DFT results

crystal & case & functional & remark & a$_{iso}$(²⁷Al) [MHz] & ²⁷Al anisotropic hyperfine constant b (A∥ = a + 2b) [MHz] \\
\hline
2H-aluminum nitride & Hf$_{Al}$–Li$_{Al}$, charge +1, spin 1, about Cs symmetry, nucleus: Al with 4 N at 1.87 to 1.91 Å, 1.91 Å from the atom with the most spin, mean of 2 alike & DD-PBE0 on HSE06 geometries & the isotropic part lacks core polarization & -12.1 & 0.77 \\
sapphire (alumina) & Ir$_{Al}$ defect, charge -2, spin 1, about C3 symmetry, nucleus: Al with 6 O at 1.81 to 2.08 Å, 2.76 Å from the atom with the most spin, mean of 3 alike & HSE06 hybrid DFT & this charge is never the stable one; the isotropic part lacks core polarization & -2.59 & 0.80 \\